{"formula": "anatase TiO2 with 1 La for Ti and 1 interstitial H in 16 formula units", "case": "lowest arrangement found, stress-free, space group Pm", "xc": "PBEsol", "remark": "not checked against measurements", "calculated band gap E_g [eV]": 2.05}
{"formula": "monoclinic P21/c ZrO₂", "case": "on a (011) polar-phase template at -3% epitaxial strain, each phase in its own minimum-energy orientation", "xc": "HSE06 on r2SCAN+rVV10 geometries", "remark": "not checked against measurements", "calculated band gap E_g [eV]": 5.55}
{"formula": "8-formula-unit perovskite SrTiO₃ cell containing 1 La and 1 Na in place of Sr atoms", "case": "minimum-energy configuration among those examined, symmetry C2, at zero applied stress", "xc": "DD-PBE0 on r2SCAN+rVV10 geometries", "remark": "not checked against measurements", "calculated band gap E_g [eV]": 3.48}
{"formula": "anatase TiO2 with 1 Pb for Ti and 2 interstitial H in 8 formula units", "case": "lowest arrangement found, stress-free, space group P2", "xc": "LDA", "remark": "not checked against measurements", "calculated band gap E_g [eV]": 1.67}